Computed values

diffusion of the pair of substitutional Mo and a vacancy on Ni sites in bulk CsCl-type NiAl | RPBE (remark: not checked against measurements) | migration barrier 2.35 eV
reaction ZrCp2Cl2* + H* → ZrCp2Cl* + HCl* on Si-terminated ZrSi2(021) (axes c < a < b) | r2SCAN+rVV10//rev-vdW-DF2 (remark: this method puts whole depositions too far uphill) | reaction energy (each species adsorbed separately) 1.76 eV
α-cristobalite SiO2(101) with 4.9 Q³ silanols/nm², In atom (bonded to 2 C and Cl, and to O of the surface) of intact adsorbed InMe2Cl, coverage 0.61 × 10¹⁴ cm⁻² | r2SCAN ΔSCF on r2SCAN+rVV10 geometries (remark: its lab check passed, but had no case like this; its calibration, in a metal, may not carry over) | core-level In 3d5/2 binding energy (from the vacuum level of the adsorbate-free surface, calibrated to one measured line) 450.64 eV
4-atom Mg cluster on TiN(111) capped by 1 ML NH occupying the N sites of the following layer, lowest in energy among the heaped or upright isomers | r2SCAN+rVV10 (remark: an idealized termination) | shortest Mg-Mg distance within the cluster 2.93 Å | shortest distance to a surface N atom 2.06 Å | net Bader charge on the cluster 3.25 e | net Hirshfeld spin moment on the cluster 0.6 μB | adhesion energy against the free cluster frozen in this shape (positive if bound) 5.10 eV
clean Pd(111) single-crystal surface, ordered monolayer of the carboxylic acid C11H5F17O2 (R-COOH → RCOO* + ½ H2, R = 1H,1H,2H,2H-perfluorodecyl), 3.05 × 10¹⁴ molecules/cm², 1 per cell | r2SCAN+rVV10 on rev-vdW-DF2 geometries (remark: this kind of calculation missed its lab check; r2SCAN+rVV10's magnetism here may be an artefact; such changes were mostly too negative) | change in work function on coating 0.67 eV
one carbon atom introduced into the amorphous TaC structure, in one cell, at the highest saddle of the easiest endless path, with nearby atoms C 1.39, Ta 2.02, Ta 2.05, Ta 2.31 Å away | r²SCAN (remark: a learned potential made the glass) | Bader charge of C -0.97 e | rough partial volume of C 6.4 Å³ | largest displacement of a host atom (one of Ta) 0.50 Å
amorphous phase of In-Ga-Zn-O with 2:3:1 cation stoichiometry, O atom (bonded to 1 In and 2 Ga; 3.48 Å from the defect) at an O vacancy (charge 0; the missing O was bonded to 2 In, 1 Ga and 1 Zn; nearest metals Zn at 1.4 Å, In at 1.8 Å, In at 2.3 Å, Ga at 2.7 Å and Ga at 3.8 Å) | r²SCAN (remark: not checked against measurements; a learned potential made the glass; with the core hole its sign may differ) | initial-state O 1s binding-energy shift (relative to its element's mean in the defect-free film) -0.18 eV | initial-state O 1s binding-energy shift (relative to the same atom without the defect) -0.39 eV
non-crystalline In-Ga oxide of metal composition In:Ga = 1:2, O atom (bonded to 1 In and 2 Ga; 2.87 Å from the defect) at interstitial H (charge -1; as H on metal; nearest metals Ga at 1.5 Å, In at 2.7 Å, Ga at 2.8 Å, Ga at 3.5 Å and Ga at 3.6 Å) | HSE06 on r2SCAN geometries (remark: such values missed their lab check; a learned potential made the glass; usually not the lowest form at this charge; includes a lasting rearrangement of the glass) | quadrupole coupling C_Q of ¹⁷O 4.78 MHz
the reaction Ti(N(CH3)2)2Cl2* → Ti(CH3NCH2)(N(CH3)2)Cl2* + H* on Si-terminated C54-TiSi2(111) precovered with 17.6 Ti per nm², 1.36 nm² cell | r2SCAN+rVV10//rev-vdW-DF2 (remark: the same calculation in rev-vdW-DF2 missed its lab check on clean surfaces' barriers) | energy of the transition state relative to the gas-phase reactant -4.34 eV | energy of the transition state less that on the clean surface, both relative to the gas -3.81 eV
GaN (wurtzite), Zn content 4.17% and Ge content 4.17% of cation sites, zero stress, one Ga44Zn2Ge2N48 SQS supercell, coherent switching path through the planar layered-hexagonal structure | HSE06 on r2SCAN+rVV10 geometries (remark: not checked against measurements) | switching barrier 481.0 meV per formula unit
O vacancy holding one H in amorphous In-Sn oxide (In:Sn = 9:1) | DD-PBE0 (remark: a learned potential made the glass; not checked against measurements; some of its traps are shallow in r2SCAN, and may ionise in a larger cell; leaves out sites that trap nothing; at some sites another trap is over 1 eV lower) | standard deviation over sites of the transition level (+1/-1) 0.46 eV | standard deviation over sites of the transition level (+1/-1, after any downhill hop at each charge) 0.51 eV
reaction Ir(MeCp)(chd)* → Ir(cyclo[C(CH2)CHCHCHCH])(chd)* + H* on Ir(100), chd: 1,3-cyclohexadiene | optB88-vdW//rev-vdW-DF2 (remark: this method puts whole depositions too far uphill; an adsorbate's ring lies on the surface, and has nearly left its metal) | reaction energy (each species adsorbed separately) -1.29 eV
one oxygen atom introduced into the amorphous Mo2C structure, mean of per-cell values, not corrected for tunneling | r2SCAN + harmonic transition-state theory (remark: not checked against measurements; a most stable site has a host atom moved to another place, and a lower one may have been missed; for H in metallic glasses such barriers are mostly above the measured ones; a learned potential made the glass; may be off by several orders of magnitude) | log10 of the diffusivity in m²/s (25 °C) -47.8 | log10 of the diffusivity in m²/s (100 °C) -39.6
baddeleyite-type hafnium oxide, osmium incorporated on the hafnium sublattice (Os_Hf), charge 0, spin 1, about C1 symmetry, nucleus: O with 1 Os at 1.94 Å and 2 Hf at 2.06 to 2.17 Å, 1.94 Å from the atom with the most spin | r2SCAN on HSE06 geometries | quadrupole coupling eQVzz/h of ¹⁷O -3.90 MHz | net spin on the atom (in its Voronoi cell) 0.126 electrons
TiO2 (titanium dioxide) (I4_1/amd), anatase structure, uniaxial tension along [001], all other stress components relaxed | r²SCAN (remark: this method missed its lab check; in r2SCAN an instability sets in before the peak) | ideal tensile strength (first peak of the true stress) 17.8 GPa | ratio of the ideal strength to the Young's modulus 0.147
wurtzite ZnO (P63mc), vacancy of O next to a vacancy of Zn, net spin 1 μB at charge +1 and 0 μB at charge 0 | HISS (remark: such barriers missed their lab check, and real ones can be far lower) | classical capture barrier from the configuration-coordinate curves (electron capture at charge +1) 0.40 eV | Marcus capture barrier (electron capture at charge +1) 0.55 eV | classical capture barrier from the configuration-coordinate curves (hole capture at charge 0) 0.00 eV | Marcus capture barrier (hole capture at charge 0) 0.00 eV
XeF2 adsorbed on fluorinated bixbyite Y2O3(111) with 3.1 bridging F per nm², molecular adsorption, coverage 0.52 nm⁻² | r2SCAN+rVV10 (remark: at best metastable, as a reacted form is lower in r2SCAN+rVV10) | net Bader charge on the adsorbate -0.06 e | vacuum level shift on adsorption -0.03 eV
tetragonal P4mm PbTiO3(001) ferroelectric capacitor with Al(001) electrodes under short-circuit boundary conditions, 16-cation-plane film, TiO2-terminated at the bottom and PbO-terminated at the top, Al (fcc) strained to the film in-plane lattice, sharp interfaces, single domain | spin-polarized r2SCAN+rVV10 on geometries relaxed without spin (remark: not checked against measurements; an electrode reconstructed) | energy difference between the polarities (polarized up minus down) -0.62 J/m²
cubic indium oxide, defect pair of gallium incorporated on the indium sublattice and gallium incorporated on the indium sublattice (Ga_In–Ga_In), charge +1, spin 1/2, on the In site with 6 O at a mean 2.18 Å and the In site with 6 O at a mean 2.19 Å, about C1 symmetry, nucleus: In with 6 O at 2.13 to 2.21 Å, 2.19 Å from the atom with the most spin | HSE06 (remark: the isotropic part lacks core polarization) | isotropic ¹¹⁵In hyperfine coupling a -114 MHz | axial ¹¹⁵In hyperfine coupling b (A∥ = a + 2b) -3.12 MHz
reaction Co(iPr-dad)2(g) + Si2Cl6(g) + H2(g) → CoSi2(s) + 6 C2H4(g) + 4 HCN(g) + 6 HCl(g), iPr-dad: 1,4-diisopropyl-1,4-diazabutadiene | RPBE//rev-vdW-DF2 (remark: this method missed its lab check, putting depositions too far uphill) | electronic reaction energy 10.49 eV | reaction free energy with each gas at 1 bar (200 °C) -0.55 eV | reaction free energy with each gas at 1 bar (300 °C) -2.58 eV | reaction free energy with each gas at 1 bar (400 °C) -4.59 eV
[Pt(C2HO4)(H2O)3]⁺ dissolved in water, square planar, singlet, ligand bound by 1 carboxyl O, protonated at carboxyl O; ligand, in any protonation state: oxalate | ωB97M-V/SMD//B3LYP-D4 with no outer waters | intrinsic atomic orbital charge on Pt 0.95 e | intrinsic atomic orbital charge on the oxalate ligand -0.60 e | mean intrinsic atomic orbital charge per water ligand 0.22 e | intrinsic atomic orbital charge on the most positive H 0.457 e
aqueous-phase oxidation of SiH(SiH3)2-SiH3 (a model cluster for silicon) by HO2⁻ at the Si-Si bond, 1 extra explicit H2O, etchant concentration 1 mol/L, multi-step oxidative route | ωB97M-V/SMD//B3LYP-D4 (remark: this method missed its lab check; with so few waters the separated reactants lie too high, so the etchant seems too reactive) | electronic energy of the reactant complex relative to the separated reactants -26.4 kJ/mol | electronic energy of the first transition state relative to the separated reactants (Si-O forms) -28.9 kJ/mol | electronic energy of the intermediate relative to the separated reactants (with the bond whole) -49.5 kJ/mol | electronic energy of the second transition state relative to the separated reactants (Si-O forms, Si-Si breaks and O-O breaks) -20.5 kJ/mol | electronic energy of the product complex relative to the separated reactants -541.9 kJ/mol
CHCHCHCHCHCCHCH on Al/Cu-terminated η2-CuAl(001) (axis setting b < c < a) | rev-vdW-DF2 | net Bader charge on the adsorbate -3.09 e | work function change on adsorption (one adsorbate per 1.23 nm²) 0.10 eV | highest harmonic wavenumber of the adsorbate 3036 cm-1
Zn2SnO4 (P4122) with W on 3.12% of the Zn sites (7.7×10²⁰ cm⁻³), periodic array of neutral dopants, site beside 6 O, at the undoped r2SCAN lattice, site symmetry 2, no spin-orbit coupling | TASK on r2SCAN geometries (remark: not checked against measurements) | calculated mean energy of the majority-spin impurity band in the gap (above the valence band edge) 2.57 eV | calculated bottom of the majority-spin impurity band in the gap (above the valence band edge) 2.35 eV | calculated top of the majority-spin impurity band in the gap (above the valence band edge) 2.71 eV | filling of the majority-spin impurity band in the gap 100 % | share on W of the majority-spin impurity band in the gap 78 % | share on W's neighbors of the majority-spin impurity band in the gap 13 %
antipolar orthorhombic (Pbca) Hf0.5Zr0.5O2 with La on 6.25% of the cation sites, Ce on 3.12% of the cation sites and compensating vacancies on 1.56% of the O sites, stress-free, one quasi-random Zr15Hf14La2CeO63 cell | r2SCAN+rVV10 | mean Bader charge of La 2.14 e | mean Bader charge of Hf 2.72 e | mean Bader charge of Zr 2.69 e | mean Bader charge of Ce 2.41 e | mean Bader charge of O -1.35 e
N_ad on free-standing ML WSi2N4 | rev-vdW-DF2 (remark: such values missed their lab check) | transition level above valence band (+1/0) -0.58 eV | transition level below conduction band (+1/0) 2.66 eV | transition level relative to the vacuum level (+1/0) -5.93 eV | transition level above valence band (0/-1) 0.78 eV | transition level below conduction band (0/-1) 1.29 eV | transition level relative to the vacuum level (0/-1) -4.56 eV
Si on Ga's site with added H near the interface of Al2O3 on GaN(0001), Al2O3/GaN interface 1, gallium-polar (0001) orientation of the GaN, 3.5 Å into the GaN | HSE06 (remark: one site in one model; shallow levels aren't counted; the passivant doesn't stay bonded at the defect; its depth differs with its charge) | stable charge with the Fermi level at the VBM of GaN 2 e | stable charge with the Fermi level at the CBM of GaN 0.00 e
silicon nitride Si-N scission by HF2⁻ with NH4⁺ (aqueous, cluster model Si(NH2)(OH)2-NH2), associative alternative to the most favorable pathway found, 1 M etchant as a preformed complex, 3 added explicit waters | ωB97M-V/C-PCM//B3LYP-D4 (remark: this method missed its lab check; ωB97M-V's Si-N barriers are far below those from measured etch rates) | Gibbs energy barrier at 25 °C (largest rise from the reactants or any minimum reached first) 29.5 kJ/mol
4H-silicon carbide, defect pair of scandium incorporated on the silicon sublattice and fluorine incorporated on the carbon sublattice (Sc_Si–F_C), 4H, q = 0, point group C1 (approximately Cs) | HSE06 at r2SCAN's lattice | bond length F-Si (at the defect) 1.630 Å
freestanding (111)-oriented HfO2 thin film 6 cation layers thick, cut from the ferroelectric orthorhombic Pca2_1 phase, polar axis c, with 1 × (OH⁻ added on the positive face and H⁺ added on the negative face), doped with 1 La for Hf and 1 interstitial H per 45 Å² cell, dopants in the outermost cation layer at the polarization's negative face | PBEsol on r2SCAN+rVV10 geometries (remark: not checked against measurements; sensitive to the arrangement of H) | change on doping in the vacuum-level step (polarization's positive face minus polarization's negative face) 0.90 eV
the reaction Al(CH3CH(CH2)CH3)3* → Al(CH3CH(CH2)CH3)2* + CH3CH(CH2)CH3* on Al-terminated RuAl(100) precovered with 1.2 chd per nm², 1.61 nm² cell, chd: 1,3-cyclohexadiene | r2SCAN+rVV10//rev-vdW-DF2 (remark: the same calculation in rev-vdW-DF2 missed its lab check on clean surfaces' barriers; the path may rise further; any barrier to entering the layer is left out; only an estimate, as no saddle converged) | energy of the transition state relative to the gas-phase reactant -0.94 eV
gas-phase dissociation TeCl(NEt2)⁺ → TeCl + NEt2⁺ (rearranged) | ωB97M-V//ωB97X-D3(BJ) (remark: not checked against measurements; the ion is at best metastable) | dissociation energy at 0 K -0.67 eV